We ran HSE on tetragonal GaMg₂AgSe₄ in I4̄2m, #121 and found that its atomic volume is 25.8 A^3/atom.
We ran r²SCAN on orthorhombic ZnBaOTe in Cmcm, #63 and found that its B_0 is 46 GPa.